r²SCAN-D4//rev-vdW-DF2 run on solid Zr(C16H20)(BH4)2 (C16H20 has SMILES CC(C)(c1ccc[cH-]1)C(C)(C)c1ccc[cH-]1), molecular crystal, space group P-1, 2 formula units per primitive cell (remark: the same calculation in rev-vdW-DF2 missed its lab check on differences between like compounds) finished: static sublimation energy (no vibrations) = 113.6 kJ/mol, sublimation enthalpy at 298 K (estimated as the static energy minus 2RT) = 108.6 kJ/mol, D4 dispersion part of the static sublimation energy = 65.2 kJ/mol
HSE06 on r²SCAN geometries run on amorphous In-Zn mixed oxide with a molar In-to-Zn ratio of 1:1, O atom (bonded to 2 In and 2 Zn; 2.90 Å from the defect) at an O vacancy (charge 0; the missing O was bonded to 3 In; nearest metals In at 1.8 Å, In at 1.9 Å, In at 2.7 Å, Zn at 3.0 Å and Zn at 3.3 Å) (remark: such values missed their lab check; a learned potential made the glass) finished: quadrupole coupling C_Q of ¹⁷O = 2.41 MHz
PBEsol ΔSCF on r²SCAN+rVV10 geometries run on bare Cu(111), surface Cu atom (bonded to 9 Cu, and to Cl of the adsorbate; level with the adsorbate-free surface's top heavy atom; one of 3 alike) beside reacted SiHCl3 (split into Cl2HSi (on Cu) and Cl (on Cu)), coverage 1.14 per nm² (remark: its lab check passed, but had no case like this; other products may be lower) finished: core-level Cu 2p3/2 binding energy (from the Fermi level, calibrated to one measured line) = 932.57 eV, core-level Cu 2p3/2 binding-energy shift (relative to the substrate's own line) = -0.24 eV
hybrid DFT (HSE06) run on monoclinic HfO2, Si-on-Hf substitution, charge +1, spin 1/2, about C1 symmetry, nucleus: O with 3 Hf at 2.07 to 2.15 Å, 4.2 Å from the atom with the most spin finished: net p spin on the atom (in its PAW sphere) = 0.010 electrons
DFT (r2SCAN) run on an N vacancy near the interface of Si3N4 on the polar faces of Al0.25Ga0.75N, 3.3 Å into the Al0.25Ga0.75N from interface 2, the N face, (000-1), of Al0.25Ga0.75N against Si3N4, at a site bonded to 1 Al + 3 Ga (remark: one site in one model; not converged with the cell's size; the same calculation in HSE06 missed its lab check) finished: effective correlation energy U (charge +2) = -0.14 eV
DFT (r2SCAN) run on β-Si3N4, C-on-Si substitution adjacent to H at an interstitial site, q = +1 (remark: such values missed their lab check) finished: initial-state Si 2p binding-energy shift from the perfect crystal (one atom 2.8 Å from the defect's centre) = 0.14 eV, initial-state Si 2p binding-energy shift from the perfect crystal (one atom 2.9 Å from the defect's centre) = 0.12 eV, initial-state Si 2p binding-energy shift from the perfect crystal (one atom 3.0 Å from the defect's centre) = 0.80 eV, initial-state N 1s binding-energy shift from the perfect crystal (one atom 3.1 Å from the defect's centre) = 0.37 eV, initial-state Si 2p binding-energy shift from the perfect crystal (one atom 3.1 Å from the defect's centre) = 0.72 eV, initial-state N 1s binding-energy shift from the perfect crystal (one atom 3.2 Å from the defect's centre) = 0.43 eV
ωB97M-V without VV10//ωB97X-D3(BJ) run on gaseous C4F10, name: decafluorobutane finished: dipole moment = 0.04 D, mean static electronic polarizability = 8.83 Å³
r²SCAN + T-matrix and Boltzmann transport run on C (Fd-3m), Au on C's site, charge -1, 2 unpaired electrons, no free-carrier scattering, 1e20 defects/cm³ (remark: this method missed its lab check on dopants that give free carriers; leaves out scattering by the defect's spin or reorientation; rough, as its spin state depends on the k-points) finished: mean phonon-defect scattering rate (4 THz) = 110 ns⁻¹, mean phonon-defect scattering rate (6 THz) = 100 ns⁻¹, mean phonon-defect scattering rate (8 THz) = 79 ns⁻¹, mean phonon-defect scattering rate (12 THz) = 210 ns⁻¹, mean phonon-defect scattering rate (16 THz) = 170 ns⁻¹, mean phonon-defect scattering rate (24 THz) = 130 ns⁻¹
ωB97M-V//r²SCAN+rVV10 run on HCHO on the 2×1 reconstructed Si(100) surface terminated by one Cl per dimer atom, coverage 0.85 per nm², reacted: its O on 1 Si, its C on 1 Si, inserted into a surface bond, and in the surface 1 Si-Si bond opened (remark: not checked against measurements; other products may be lower) finished: reactive adsorption energy from the gas (negative if exothermic) = -1.45 eV
optB88-vdW//rev-vdW-DF2 run on loss of one H atom from adsorbed CH3C(C)C(C)CH2 to the Ru(0001) surface, leaving CH2C(C)C(C)CH2* and H* (remark: the same calculation in rev-vdW-DF2 missed its lab check) finished: activation barrier from the adsorbed reactant = 1.00 eV
hybrid DFT (HSE06) run on 3C-SiC (F-43m), Mo on Si's site (remark: less sure for a partly filled d or f shell) finished: transition level above valence band (+2/+1) = 0.64 eV, transition level below conduction band (+2/+1) = 1.58 eV, transition level above valence band (+1/0) = 1.28 eV, transition level below conduction band (+1/0) = 0.95 eV
PBE0-D3(BJ)/SMD//B3LYP-D4 run on aqueous exchange reaction with reactants CH3COOH + Sn(OH)3(OSn(OH)3) and products Sn(OH)3(OC(O)(CH3)) + Sn(OH)4, 1 mol dm⁻³ in pure water, undissociated forms, no explicit solvent (remark: checked against only a few measurements) finished: Gibbs energy of reaction at 25 °C = 12.0 kJ/mol
DFT (r2SCAN) run on amorphous In-Ga-Zn-O (In:Ga:Zn = 1:3:6), Zn atom (bonded to 4 O; 2.71 Å from the defect) at interstitial H (charge -1; as a hydroxyl; nearest metals Zn at 2.4 Å, Zn at 2.4 Å, In at 2.6 Å, Zn at 2.7 Å and Zn at 2.7 Å) (remark: such values missed their lab check; a learned potential made the glass; metals trap two of the electrons, and in HSE06 such forms are almost never as stable as charge +1) finished: quadrupole coupling C_Q of ⁶⁷Zn = -11.9 MHz, field-gradient asymmetry η = 0.48
DFT (r2SCAN) run on amorphous In-Ga-Zn oxide (In:Ga:Zn = 2:2:1), O atom (bonded to 1 In, 2 Ga and 1 Zn; to 1 In and 2 Ga without the defect; 3.43 Å from the defect) at interstitial H (charge -1; as H on metal; nearest metals Ga at 1.6 Å, In at 2.7 Å, Zn at 2.8 Å, In at 3.1 Å and Ga at 3.5 Å) (remark: such values missed their lab check; a learned potential made the glass; usually not the lowest form at this charge; includes a lasting rearrangement of the glass) finished: quadrupole coupling C_Q of ¹⁷O = 3.07 MHz, field-gradient asymmetry η = 0.30
RPBE ΔSCF on r²SCAN+rVV10 geometries run on clean (110)-oriented NiAl surface, C atom (bonded to F, and to 2 Ni and 2 Al of the surface) of intact adsorbed CF, θ = 1.08 nm⁻² (remark: not checked against measurements; at best metastable, as a reacted form is lower) finished: core-level C 1s binding-energy shift (relative to C bonded to 4 H in gaseous CH4, after adding the adsorbate-free surface's work function) = -1.73 eV
DFT (r2SCAN) run on Ru substituting for Sc at the Σ5 (310)[001] symmetric tilt grain boundary in L1_2-Al3Sc, Γ = 1/1.06 atoms/nm² (remark: not checked against measurements) finished: Rice-Wang change in the work of separation per solute atom (negative if embrittling) (solute at its most stable site on either fracture surface) = -0.17 eV, change in the work of separation per area (solute at its most stable site on either fracture surface) = -0.03 J/m², free-surface segregation energy from a substitutional site in bulk Al3Sc (negative if bound) (solute at its most stable site on either fracture surface) = -1.25 eV
r²SCAN+rVV10 run on AlN(10-10), with one NH2 on each top Al and one H on each top N, reaction N-H* + AlBr3 → N-AlBr2* + HBr (first ligand exchange), 0.93 nm² cell (remark: this method missed its lab check on barriers) finished: activation barrier (from the adsorbed state) = 0.53 eV, transition-state energy (relative to the separated reactants) = -1.89 eV, reverse barrier (from the adsorbed products) = 0.62 eV, overall barrier (largest rise from any state to a later one, desorption included) = 1.44 eV
scalar-relativistic r²SCAN run on free pair of neutral gold and lead atoms, lowest electronic state found, interaction energy divided by the bare nuclear Coulomb repulsion (remark: not checked against measurements; lacks spin-orbit coupling, which matters here) finished: screening function (2 Å apart) = 3.88e-05, screening function (2.2 Å apart) = -3.34e-05, screening function (2.4 Å apart) = -6.59e-05
r²SCAN + a Boltzmann size-effect model run on tetragonal YC2 (I4/mmm), (001) top surface, current in that plane and perpendicular to [100], single crystal with fully diffuse surfaces (remark: not checked against measurements; its bulk resistivity comes from a calculation that missed its lab check) finished: square-wire resistivity at 295 K (5 nm wide) = 48.9 μΩ cm, square-wire resistivity at 295 K (10 nm wide) = 32.5 μΩ cm, square-wire resistivity at 295 K (20 nm wide) = 24.5 μΩ cm
r²SCAN+rVV10 run on clean TiN (100) facet, reaction WCl5 → WCl4* + Cl* at a full inhibitor layer of acetylacetone (enol) (bound by Hacac → C5H7O2* + ½ H2; 3.4 per nm²), supercell area of 1.78 nm² finished: reacting W-Cl distance at the transition state = 3.16 Å, reacting Cl-Ti distance at the transition state = 2.43 Å
r²SCAN+rVV10//rev-vdW-DF2 run on the reaction chain-C6* → CCCC* + C2* on Co/Si-terminated CoSi(100), chain-C6: a chain of bare carbon atoms (remark: the same calculation in rev-vdW-DF2 missed its lab check; the barrier may be far too high, as the path may not begin at the reactant's lowest pose; the slab's lower magnetic state isn't used) finished: activation barrier from the adsorbed reactant = 0.86 eV
r²SCAN with HSE06 band edges + a polaron self-interaction correction run on baddeleyite (ZrO2), Cd-on-Zr substitution, under the most favourable growth conditions for the dopant, Δμ_Cd = -1.42 eV and Δμ_Zr = -9.04 eV relative to the elemental phases (remark: not checked against measurements) finished: formation energy with Fermi level at valence band top (charge -1) = 4.68 eV
RPBE//rev-vdW-DF2 run on the reaction CHCHC(CHC)CHCH* + O* → CHCHC(CHC)CHC* + OH* on Ni(111) finished: activation barrier from the separately adsorbed reactants = 1.41 eV
hybrid DFT (HSE06) run on alpha-GeSe (Pnma), interstitial H, with the pure elements as reservoirs (remark: not checked against measurements) finished: formation energy with Fermi level in mid gap = 0.64 eV, most stable charge with Fermi level in mid gap = 1 e, formation energy with Fermi level at valence band top (charge +1) = -0.04 eV, formation energy with Fermi level at valence band top (charge -1) = 1.80 eV
r²SCAN+rVV10 run on wz-Al0.75Sc0.25N with a cation-site Y concentration of 8.33%, film orientation (0001), biaxial strain -3%, one Al32Sc12Y4N48 SQS, switching path: uniform, via layered hexagonal (remark: this method missed its lab check; real films switch at far lower fields) finished: intrinsic coercive field from the path's steepest slope (forward) = 39.2 MV/cm, intrinsic coercive field from the path's steepest slope (backward) = 38.1 MV/cm
DFT (LDA) run on wurtzite GaN with Sc on 33.3% of the cation sites, with the dopants confined to every second basal plane, stress-free, Ga32Sc16N48 cell (remark: not checked against measurements) finished: electromechanical coupling kt² = 5.8 %
LC-ωPBE-D3(BJ)/SMD//B3LYP-D4 run on aqueous cleavage of the Si-O bond of Si(OH)2-O in the ring Si(OH)2O(SiH2O) (a cluster model of strained SiO2) by water, in neat water with 3 additional explicit waters, associative route (remark: this method missed its lab check; the change with temperature is unreliable) finished: log10 of the Eyring rate per bond in s⁻¹ (80 °C, in pure water) = 6.6, log10 of the Eyring rate per bond in s⁻¹ (160 °C, in pure water) = 6.0
scalar-relativistic r²SCAN run on free pair of neutral titanium and mercury atoms, lowest unrestricted SCF solution located finished: net number of unpaired spins (2.2 Å apart) = 4, net number of unpaired spins (2.4 Å apart) = 4, net number of unpaired spins (2.6 Å apart) = 4
optB88-vdW//rev-vdW-DF2 run on elementary step CHCN* + * → CH* + CN* on W(110) (remark: not checked against measurements) finished: reaction energy (each species adsorbed separately) = -1.31 eV
DFT (r2SCAN) run on substitutional F_O in the a-Al2O3-based stack between W(110) electrodes, O excess 6.2 nm⁻², in a-Al2O3, 8.6 Å from the outermost atomic plane of the electrode at interface 1, coordinated by 3 Al, 8.8×10¹³ cm⁻² (remark: one site in one model) finished: charge state at the electrode's Fermi level = 1 e, number of Bader electrons that the electrode gains from the defect = 0.46, Bader charge of the F atom = -0.93 e, length of the F atom's shortest bond, to Al = 1.78 Å
PBE0-D3(BJ) run on gaseous Sn(iPr)Cl3 finished: dipole moment = 4.09 D, HOMO energy = -8.40 eV, computed HOMO-LUMO gap = 6.42 eV, zero-point energy = 254.8 kJ/mol, standard entropy at 298 K = 444 J/(mol K), harmonic wavenumber of the strongest infrared band = 378 cm-1
r²SCAN-D4//ωB97X-D3(BJ) run on the gas-phase dissociative ionization e⁻ + IrMe(CO)4 → Ir(CO)4 + CH3⁺ + 2 e⁻ (remark: not checked against measurements) finished: thermochemical threshold energy at 0 K = 12.23 eV